Computed values

Compound, Functional, Remark, Minimum activation energy for surface diffusion by hopping [eV]
a single Al adatom on monolayer 1T-PtSe2, DFT-PBEsol, the same calculation in r2SCAN+rVV10 missed its lab check on barriers, 0.363